Calculated properties

## Ti3Ni4Ge2Si2 (space group Immm)
SevenNet-0 (machine-learned potential) results
isotropic shear modulus μ (Hill approximation): 47.46 GPa
Young's modulus (Voigt–Reuss–Hill average): 128.8 GPa
Poisson's ratio (Hill): 0.357
isotropic aggregate V_P: 5.682 km s⁻¹
isotropic aggregate V_S: 2.681 km s⁻¹
Debye temperature Θ_D from the average sound velocity: 379.5 K

## Cr4MgGa (space group P4/nmm)
PET-OMat-S (machine-learned potential) results
remark: not the ground state
isotropic shear modulus μ (Hill approximation): 65.32 GPa
Young's modulus (Voigt–Reuss–Hill average): 157.9 GPa
C11: 189.8 GPa
C12: 53.82 GPa
C13: 43.26 GPa
C33: 158.6 GPa

## TaCr2AlC2 (space group P63/mmc, hexagonal)
PET-OMat-S (machine-learned potential) results
isotropic shear modulus μ (Hill approximation): 101.6 GPa
Young's modulus (Voigt–Reuss–Hill average): 251.8 GPa
C11: 308.2 GPa
C12: 80.01 GPa
C13: 107.1 GPa
C33: 244.0 GPa

## La2Y2PtCu3 (space group Cm, monoclinic)
MACE-MPA-0 (machine-learned potential) results
isotropic shear modulus μ (Hill approximation): 16.55 GPa
Young's modulus (Voigt–Reuss–Hill average): 45.01 GPa
ω_max(Γ) of the simulation cell: 144.8 cm⁻¹
E_rel (reference: Pmm2 ordering, 75% unlike pairs): 1.487 meV/atom
Poisson's ratio (Hill): 0.360
isotropic aggregate V_P: 3.200 km s⁻¹

## CaMoS4 (space group I41/a, tetragonal)
PET-MAD-S 1.6 (machine-learned potential) results
isotropic shear modulus μ (Hill approximation): 16.12 GPa
Young's modulus (Voigt–Reuss–Hill average): 42.88 GPa
C11: 69.99 GPa
C12: 32.77 GPa
C13: 30.73 GPa
C33: 53.75 GPa

## HgIn4P4Se (space group R3m)
PET-OMat-S (machine-learned potential) results
isotropic shear modulus μ (Hill approximation): 26.39 GPa
Young's modulus (Voigt–Reuss–Hill average): 68.19 GPa
C11: 95.17 GPa
C12: 35.39 GPa
C13: 30.81 GPa
C33: 108.2 GPa

## Rb2MgCaF6 (space group Fm-3m, cubic)
PET-MAD-S 1.6 (machine-learned potential) results
isotropic shear modulus μ (Hill approximation): 34.15 GPa
Young's modulus (Voigt–Reuss–Hill average): 86.95 GPa
C11: 123.7 GPa
C12: 33.96 GPa
C44: 28.42 GPa
Poisson's ratio (Hill): 0.273

## Co2BiAsS2 (space group P21, monoclinic)
DFT (PBEsol) results
isotropic shear modulus μ (Hill approximation): 88.76 GPa
Young's modulus (Voigt–Reuss–Hill average): 218.7 GPa
Poisson's ratio (Hill): 0.232
isotropic aggregate V_P: 5.526 km s⁻¹
isotropic aggregate V_S: 3.264 km s⁻¹